| formula | space group | theory | result |
|---|---|---|---|
| Mg4IrIn3 | P4/mmm | DFT (r2SCAN) | volume-specific absorption cross-section σ_abs/V of a small sphere in H₂O (400–700 nm) 11 μm²/μm³; volume-specific absorption cross-section σ_abs/V of a small sphere in H₂O (700–1350 nm) 2.3 μm²/μm³ |
| CaIn2Bi | P4/mmm | r2SCAN+rVV10 | enthalpy of formation -0.46 eV atom⁻¹ |
| Rb2KAgF6 | I4/m | DFT (r2SCAN) | average on-site plus induced spin moment μ_s per Ag 2 μB |
| LaIr2O6 | P-31m | DFT (r2SCAN) | mean Bader effective charge Q_B of La 2.28 e; mean Bader effective charge Q_B of Ir 1.91 e; mean Bader effective charge Q_B of O -1.02 e |